Simulation summary

slab model of the monoclinic ZrO<sub>2</sub> (-101) surface (P21/c, free-standing, 8 cation layers), with 1 adsorbed HF per face in a 35 Å² surface unit cell; r²SCAN+rVV10 (remark: not checked against measurements); relative change in interlayer spacing from the bulk value for cation layers 1 and 2 (layer 1 at the surface, mean of the two faces) -5.5 %; relative change in interlayer spacing from the bulk value for cation layers 2 and 3 (layer 1 at the surface, mean of the two faces) 3.6 %; relative change in interlayer spacing from the bulk value for cation layers 3 and 4 (layer 1 at the surface, mean of the two faces) 0.5 %; relative change in interlayer spacing from the bulk value for cation layers 4 and 5 (layer 1 at the surface, mean of the two faces) 0.1 %
substrate-free HfO<sub>2</sub> film 6 cation layers thick, cut parallel to the (101) plane of the tetragonal P42/nmc crystal, indexing cell: 3.6 × 3.6 × 5.2 Å, adsorbates: none; r²SCAN+rVV10 (remark: this method missed its lab check); relative change in interlayer spacing from the bulk value for cation layers 1 and 2 (layer 1 at the surface, mean of the two faces) -1.9 %; relative change in interlayer spacing from the bulk value for cation layers 2 and 3 (layer 1 at the surface, mean of the two faces) -0.3 %; relative change in interlayer spacing from the bulk value for cation layers 3 and 4 (layer 1 at the surface, mean of the two faces) -0.3 %